Calculated properties

Calculations on DyMg₃ [Fm3̄m, cubic] with r²SCAN yield an electron–phonon coupling constant λ of 0.26, a share of the total EPC constant due to the three lowest-frequency phonon branches of 56 %, a superconducting Tc without 4f moments of 0.00 K, an anisotropic-gap critical temperature with the 4f electrons treated as non-magnetic of 0.00 K, a Sommerfeld constant γ including the electron-phonon factor (1 + λ) of 5.3 mJ/(K² mol of formula units) and a DOS at EF summed over both spin channels of 0.45 per eV per atom. With r²SCAN, we obtain for HfGeO₄ (hafnium germanate) [I4₁/a, tetragonal] a hole Fröhlich coupling constant of 4.7 and an electron Fröhlich coupling constant of 2.2.